First-principles data

When the (110) surface of TaNiAl2 (space group P4/mmm) (4.0 Å film) is calculated with LDA (remark: doubtful: it includes the strain energy of another functional's geometry), the surface energy per unit area is 2.1 J m⁻².